1. diamond cubic silicon (space group Fd3̄m), Osᵢ defect, charge -1, spin 1/2, about D2d symmetry, nucleus: Si with 4 Si at 2.30 to 2.35 Å, 4.77 Å from the atom with the most spin, mean of 4 alike: r2SCAN on HSE06 geometries ∫(ρ↑ − ρ↓) dV over the atom's Voronoi cell 0.001 electrons
2. 4H-silicon carbide (space group P6₃mc), Cᵢ–Oᵢ pair, 4H polytype, charge +1, spin 1/2, about Cs symmetry, nucleus: Si with 3 C at 1.72 to 1.79 Å and 1 O at 1.74 Å, 1.72 Å from the atom with the most spin: HSE06 ∫(ρ↑ − ρ↓) dV over the atom's Voronoi cell 0.014 electrons, s-orbital spin population in the atom's PAW sphere -0.004 electrons, site-projected net spin of p character (PAW sphere) -0.007 electrons, integrated d spin density inside the atomic PAW sphere 0.016 electrons